r²SCAN+rVV10 run on amorphous TiSi2O6, reaction Ti-O + NH3 → Ti-NH2 + H-O of one molecule with one Ti-O bond, at one 1.93 Å bond picked as typical, with the attacked Ti bonded to 5 O, and the leaving O to 3 Ti at angles of 92° and 128° to the bond, in the product (remark: a learned potential made the glass; other bonds change too) finished: Ti–O distance for the scissile bond (attacked to departing atom) = 4.22 Å, Ti–N_mol distance at the attacked Ti = 2.14 Å, distance between the attacking molecule's nitrogen and the transferring hydrogen = 3.45 Å, leaving O–transferred H separation = 0.97 Å
r²SCAN+rVV10 run on a-SrTiO3, reaction Ti-O + H2 → Ti-H + H-O of one molecule with one Ti-O bond, product, at a typical 1.99 Å Ti–O bond, attacked Ti bonded to 5 O, leaving O to 2 Ti and 2 Sr at 86°, 97° and 101° to the bond (remark: a learned potential made the glass; other bonds change too; reducing the cations instead may be far more favourable) finished: Ti–O distance for the scissile bond (attacked to departing atom) = 3.72 Å, Ti–H attack distance (target atom to the attacking atom of the molecule) = 1.84 Å, distance between the attacking H of the molecule and the transferred H = 3.41 Å, leaving O–transferred H separation = 0.99 Å